Calculated properties

crystal & space group & theory & result \\
\hline
tetragonal lanthanum scandium rhodium germanide (La2ScRh4Ge3) & P-4m2, tetragonal & r2SCAN & nearest neighbours (Rh–Ge) 2.48 Å; nearest neighbours (Sc–Rh) 2.64 Å; nearest neighbours (La–Rh) 3.20 Å \\
β-C2H2O4 & - & r²SCAN+rVV10 & nearest neighbours (H–O) 1.01 Å; nearest neighbours (C–O) 1.22 Å \\
orthorhombic intermetallic Cu13Al3 & Amm2, orthorhombic & r2SCAN & nearest neighbours (Cu–Al) 2.52 Å; nearest neighbours (Cu–Cu) 2.52 Å \\
cubic intermetallic ScPdAuAl & F-43m, cubic & r2SCAN & nearest neighbours (Pd–Al) 2.79 Å; nearest neighbours (Sc–Au) 2.79 Å \\
monoclinic intermetallic Fe7Ni3 & C2/m, monoclinic & r2SCAN & nearest neighbours (Fe–Ni) 2.43 Å; nearest neighbours (Fe–Fe) 2.45 Å \\
orthorhombic intermetallic La5Co2Cu2 & Ima2, orthorhombic & r2SCAN & nearest neighbours (Co–Co) 2.40 Å; nearest neighbours (La–Co) 2.50 Å; nearest neighbours (Co–Cu) 2.55 Å; nearest neighbours (La–Cu) 2.90 Å \\
η-carbide Co3W3C & - & r2SCAN & nearest neighbours (W–C) 2.12 Å; nearest neighbours (Co–Co) 2.37 Å \\
PbLaInCl6 & P-31c & r²SCAN+rVV10 & nearest neighbours (La–Cl) 2.80 Å; nearest neighbours (Pb–Cl) 2.89 Å; nearest neighbours (In–Cl) 3.14 Å \\
monoclinic intermetallic Ba6Au3Sn & P2_1/m, monoclinic & r2SCAN & nearest neighbours (Ba–Au) 3.25 Å; nearest neighbours (Ba–Sn) 3.58 Å \\
D03 SnNi3 & - & r2SCAN & nearest neighbours (Ni–Ni) 2.54 Å; nearest neighbours (Ni–Sn) 2.54 Å \\
orthorhombic intermetallic Y3Rh4Zn4 & Immm, orthorhombic & r2SCAN & nearest neighbours (Rh–Zn) 2.53 Å; nearest neighbours (Y–Rh) 2.94 Å \\
monoclinic Cu3Te2O6Cl2 & C2/m, monoclinic & r²SCAN+rVV10 & nearest neighbours (Te–O) 1.84 Å; nearest neighbours (Cu–O) 1.90 Å; nearest neighbours (Cu–Cl) 2.28 Å \\
monoclinic intermetallic NbIn & P2_1/m, monoclinic & r2SCAN & nearest neighbours (Nb–In) 2.83 Å \\
hexagonal lanthanum niobium boride (LaNbB4) & P6/mmm, hexagonal & r2SCAN & nearest neighbours (B–B) 1.82 Å; nearest neighbours (Nb–B) 2.46 Å; nearest neighbours (La–B) 2.90 Å \\
Hg2SiF5 & Cm & r²SCAN+rVV10 & nearest neighbours (Si–F) 1.61 Å; nearest neighbours (Hg–Hg) 2.66 Å \\
tetragonal lanthanum zinc silicide (LaZn4Si3) & P4/mmm, tetragonal & r2SCAN & nearest neighbours (Si–Si) 2.33 Å; nearest neighbours (Zn–Si) 2.53 Å; nearest neighbours (La–Zn) 3.27 Å \\